hexagonal ScMn₆Al₂Ge₄ (P6̄m2), collinear AFM, moments changing sign from one (0001) plane to the next; GGA-PBEsol; density of states N(E) averaged over approximately EF ± 0.4 eV: 1.024 states/eV per atom; largest atomic spin magnetic moment: 1.465 μ_B; energy relative to the FM-initialized state: 41.38 meV per Mn atom
monoclinic SnHg₂Cd₃Se₆ (C2); HSE; density of states N(E) averaged over approximately EF ± 0.4 eV: 0.109 states/eV per atom
orthorhombic Mn₃PtPdNi₇ (Pmmm), P = 6 GPa; WC; density of states N(E) averaged over approximately EF ± 0.4 eV: 1.061 states/eV per atom; spin polarization P close to the Fermi level: 9.80 %; largest atomic spin magnetic moment: 3.181 μ_B
monoclinic Zr₄HfAlN₆ (C2/m), +1% (001) biaxial strain; HISS; density of states N(E) averaged over approximately EF ± 0.4 eV: 0.194 states/eV per atom
ZrCrAs (Pnma); GGA-PBEsol; density of states N(E) averaged over approximately EF ± 0.4 eV: 0.704 states/eV per atom; shear modulus (VRH average): 86.98 GPa; polycrystalline Young's modulus (Hill): 219.1 GPa; largest atomic spin magnetic moment: 1.815 μ_B; isotropic Poisson ratio (VRH): 0.260; longitudinal sound velocity vl (polycrystalline): 5.916 km/s
tetragonal MnAg₂Ga (P4/mmm); r²SCAN; density of states N(E) averaged over approximately EF ± 0.4 eV: 0.325 states/eV per atom; largest atomic spin magnetic moment: 3.864 μ_B
tetragonal LaCuSb₂O₇Cl (P4/mmm), P = 6 GPa; GGA-PBEsol (remark: doubtful: the average over energy may be far from the value at the Fermi level itself, and can even change the other way); density of states N(E) averaged over approximately EF ± 0.4 eV: 0.432 states/eV per atom
rhombohedral Ta₃WCo₈ (R3m), NM calculation; optB86b-vdW; density of states N(E) averaged over approximately EF ± 0.4 eV: 1.480 states/eV per atom
tetragonal HfRuRhIn (P4/nmm); GGA-PBEsol (remark: doubtful); density of states N(E) averaged over approximately EF ± 0.4 eV: 0.238 states/eV per atom
Sn2Pb13Si (P3m1); LDA; density of states N(E) averaged over approximately EF ± 0.4 eV: 0.338 states/eV per atom
orthorhombic Fe₁₄AlGe (Cmmm); GGA-PBEsol; density of states N(E) averaged over approximately EF ± 0.4 eV: 0.978 states/eV per atom; spin polarization P close to the Fermi level: 7.06 %; shear modulus (VRH average): 91.35 GPa; polycrystalline Young's modulus (Hill): 233.2 GPa; largest atomic spin magnetic moment: 2.334 μ_B; isotropic Poisson ratio (VRH): 0.276
TiMnPtZn (I-4m2); OFR2; density of states N(E) averaged over approximately EF ± 0.4 eV: 0.750 states/eV per atom; largest atomic spin magnetic moment: 3.080 μ_B
NbAu (Pnma); HSE; density of states N(E) averaged over approximately EF ± 0.4 eV: 0.588 states/eV per atom
monoclinic Zr₃W₃C₅ (Cm), +2% biaxial (001) strain at constant perpendicular cell length; GGA-PBEsol; density of states N(E) averaged over approximately EF ± 0.4 eV: 0.385 states/eV per atom; strain energy per atom: 15.64 meV atom⁻¹; average in-plane stress (σxx + σyy)/2 (tensile > 0): 10.23 GPa
orthorhombic UWB₄ (Cmmm), +3% (001) biaxial strain; GGA-PBEsol; density of states N(E) averaged over approximately EF ± 0.4 eV: 0.899 states/eV per atom; spin polarization P close to the Fermi level: 5.85 %; strain energy per atom: 23.12 meV atom⁻¹; average in-plane stress (σxx + σyy)/2 (tensile > 0): 10.77 GPa
trigonal Zr₄SSe₆Te (P3m1); rVV10; density of states N(E) averaged over approximately EF ± 0.4 eV: 0.235 states/eV per atom; shear modulus (VRH average): 21.50 GPa; polycrystalline Young's modulus (Hill): 53.49 GPa; elastic stiffness constant C11: 100.5 GPa; elastic stiffness constant C12: 23.07 GPa; elastic stiffness constant C13: 12.40 GPa
orthorhombic Nb₄W₂Si₃Ge (Amm2); r²SCAN; density of states N(E) averaged over approximately EF ± 0.4 eV: 0.554 states/eV per atom
cubic InCr₄NiSe₈ (F4̄3m), [001] axis strained uniaxially by +1.5%; BEEF-vdW (remark: doubtful); density of states N(E) averaged over approximately EF ± 0.4 eV: 0.393 states/eV per atom; spin polarization P close to the Fermi level: 79.29 %; largest atomic spin magnetic moment: 3.030 μ_B
triclinic Cr₄Al₁₁ (P1̄), P = 4 GPa; GGA-PBEsol (remark: doubtful: the cells may differ in a second way, such as a distortion that only some of them made, so their differences needn't come from the stated change); density of states N(E) averaged over approximately EF ± 0.4 eV: 0.534 states/eV per atom; largest atomic spin magnetic moment: 0.002 μ_B
trigonal W₃TaS₆Se₂ (P3m1); optB88-vdW; density of states N(E) averaged over approximately EF ± 0.4 eV: 0.195 states/eV per atom
Nb2Zr2Se7Te (Pm); rev-vdW-DF2; density of states N(E) averaged over approximately EF ± 0.4 eV: 0.489 states/eV per atom
tetragonal LiZrPdAl (P4/nmm); LDA; density of states N(E) averaged over approximately EF ± 0.4 eV: 0.392 states/eV per atom
triclinic C₂₀H₁₆Br₄InS₈Se₈ (P1̄), P = 2 GPa; rVV10; density of states N(E) averaged over approximately EF ± 0.4 eV: 0.065 states/eV per atom
Hf3Ta2Se9Te (P3m1); r²SCAN; density of states N(E) averaged over approximately EF ± 0.4 eV: 0.305 states/eV per atom
triclinic Y₆PbGe₃Si₄ (P1), -4.5% (001) biaxial strain; mBEEF; density of states N(E) averaged over approximately EF ± 0.4 eV: 0.388 states/eV per atom
monoclinic HfZr₂TiTe₈ (P2/m); HSE06+D3(BJ); density of states N(E) averaged over approximately EF ± 0.4 eV: 0.232 states/eV per atom
Ti4Mn2Rh4Au2Al3Ga (Fmm2), -3% uniaxial strain along [010]; r²SCAN; density of states N(E) averaged over approximately EF ± 0.4 eV: 0.395 states/eV per atom; stress along the uniaxial loading direction (positive for tension): -5.728 GPa
trigonal KMoOsO₆ (P312); N12; density of states N(E) averaged over approximately EF ± 0.4 eV: 0.370 states/eV per atom; spin polarization P close to the Fermi level: 17.66 %; largest atomic spin magnetic moment: 1.563 μ_B
cubic AuSnSb (P2₁3), +2% (001) biaxial strain; GGA-PBEsol; density of states N(E) averaged over approximately EF ± 0.4 eV: 0.433 states/eV per atom; strain energy per atom: 8.559 meV atom⁻¹; average in-plane stress (σxx + σyy)/2 (tensile > 0): 2.573 GPa
cubic Ag₁₂In₃Bi (Im3̄m), [001] axis strained uniaxially by -2.4%; GGA-PBEsol (remark: doubtful: the k-mesh, or the interpolation on it, may be too coarse); density of states N(E) averaged over approximately EF ± 0.4 eV: 0.299 states/eV per atom
triclinic Hg₂Sn₂AsSb₃ (P1); PBEsol+D3(BJ); density of states N(E) averaged over approximately EF ± 0.4 eV: 0.121 states/eV per atom
trigonal Ba₃Fe₂GeO₉ (P3̄m1); GGA-PBEsol (remark: doubtful); density of states N(E) averaged over approximately EF ± 0.4 eV: 0.204 states/eV per atom